Simulation summary

formula & symmetry & system & method & remark & ⁴⁵Sc HFC principal component A$_{ii}$ (smallest by absolute value) [MHz] & scandium-45 principal hyperfine parameter of second-largest magnitude [MHz] & eigenvalue of the hyperfine matrix A(⁴⁵Sc) with the largest absolute value [MHz] & core spin-polarisation part of the isotropic HFCC of scandium-45 [MHz] \\
\hline
magnesia (MgO) & #225 & defect pair of aluminum incorporated on the magnesium sublattice and scandium incorporated on the magnesium sublattice, charge +1, spin 1/2, about C2v symmetry, nucleus: Sc with 6 O at 2.13 to 2.20 Å, part of the defect and with the most spin & HSE06 & transition-metal guests' couplings missed their lab check; the orbital term is left out, and may be large & -19.5 & -26.4 & -130 & -134 \\
monoclinic HfO2 & P21/c & Lu on Hf's site next to Sc on Hf's site, charge -1, spin 1/2, about C1 symmetry, nucleus: Sc with 7 O at 2.06 to 2.25 Å, part of the defect, 2.1 Å from the atom with the most spin & HSE06 & transition-metal guests' couplings missed their lab check; this charge is never the stable one & -14.1 & -15.2 & -15.7 & 1.94 \\
4H-silicon carbide & #186 & defect pair of beryllium incorporated on the silicon sublattice and scandium incorporated on the silicon sublattice, 4H polytype, charge -2, spin 1/2, on the hexagonal site of Si and the quasi-cubic site of Si, about Cs symmetry, nucleus: Sc with 5 C at 2.10 to 2.79 Å, part of the defect, 2.11 Å from the atom with the most spin & HSE06 & transition-metal guests' couplings missed their lab check & 64.3 & 67.3 & 162 & -15.1 \\